{"compound": "Rh₃Cu", "space_group": "P-6m2, hexagonal", "method": "r2SCAN+SOC", "density of states within about 0.2 eV of the Fermi level [states/eV per atom]": 1.417, "mean Fermi velocity [10⁵ m/s]": 3.205}
{"compound": "Y₂AgSe", "space_group": "Cmcm, orthorhombic", "method": "DFT (PBEsol)", "density of states within about 0.2 eV of the Fermi level [states/eV per atom]": 0.520}
{"compound": "PtAl₂ (platinum dialuminide)", "system": "slab cut parallel to the (311) plane, ca. 7 Å thick, outermost aluminum exchanged for nickel", "method": "HISS", "density of states within about 0.2 eV of the Fermi level [states/eV per atom]": 0.271}
{"compound": "ZrSeTe", "space_group": "C2/m", "system": "sheet, 1 layer", "method": "TM", "density of states within about 0.2 eV of the Fermi level [states/eV per atom]": 0.134}
{"compound": "Ti₅Se₄", "space_group": "I4/m, tetragonal", "method": "HSEsol", "density of states within about 0.2 eV of the Fermi level [states/eV per atom]": 0.541}
{"compound": "TaSn₂", "space_group": "I4/mcm, tetragonal", "system": "(101) surface plane, 8.6-Å-thick slab", "method": "rVV10", "density of states within about 0.2 eV of the Fermi level [states/eV per atom]": 0.554}
{"compound": "Y₄ScAs₅", "space_group": "I4/m, tetragonal", "system": "(001) surface plane, 8.5-Å-thick slab", "method": "DFT (PBEsol)", "density of states within about 0.2 eV of the Fermi level [states/eV per atom]": 0.109}
{"compound": "Mo₂CoNi₂Si₄", "space_group": "P-3m1, trigonal", "system": "(10-10) surface plane, 6.5-Å-thick slab", "method": "hybrid DFT (HSE06)", "density of states within about 0.2 eV of the Fermi level [states/eV per atom]": 0.321}
{"compound": "MgZrRh", "space_group": "P4/nmm", "method": "DFT (r2SCAN)", "density of states within about 0.2 eV of the Fermi level [states/eV per atom]": 0.509}
{"compound": "V₂Pt₃Se₅Te₅", "space_group": "Cm, monoclinic", "system": "isolated sheet, 1 monolayer", "method": "r2SCAN+D3(BJ)", "density of states within about 0.2 eV of the Fermi level [states/eV per atom]": 0.238, "spin polarisation near the Fermi level [%]": 20.97, "largest spin moment on one atom [μB]": 1.393}
{"compound": "PtCu₃", "space_group": "P6₃/mmc, hexagonal", "system": "(0001) surface plane, 8.4-Å-thick slab", "method": "BLYP", "density of states within about 0.2 eV of the Fermi level [states/eV per atom]": 0.346}
{"compound": "ScZrPtPd", "system": "(110) film, about 9 Å thick, with Ag for the outermost Pd", "method": "hybrid DFT (HSE06)", "density of states within about 0.2 eV of the Fermi level [states/eV per atom]": 0.668}
{"compound": "BaPtIn₃", "space_group": "P4/nmm, tetragonal", "system": "(100) surface plane, 9.6-Å-thick slab", "method": "DFT (r2SCAN)", "density of states within about 0.2 eV of the Fermi level [states/eV per atom]": 0.557}
{"compound": "FeCoPt", "space_group": "I4mm, tetragonal", "system": "(100) surface plane, 4.0-Å-thick slab", "method": "DFT (r2SCAN)", "density of states within about 0.2 eV of the Fermi level [states/eV per atom]": 0.630, "spin polarisation near the Fermi level [%]": -56.15, "largest spin moment on one atom [μB]": 3.129}
{"compound": "Pd₅Zn₄Al", "space_group": "P4/mmm, tetragonal", "system": "(101) surface plane, 9.0-Å-thick slab", "method": "hybrid DFT (HSE06)", "density of states within about 0.2 eV of the Fermi level [states/eV per atom]": 0.317}
{"compound": "Ni₂AuIn₂", "space_group": "P4/mbm, tetragonal", "system": "(100) surface plane, 10.3-Å-thick slab", "method": "DFT (PBEsol)", "density of states within about 0.2 eV of the Fermi level [states/eV per atom]": 0.571}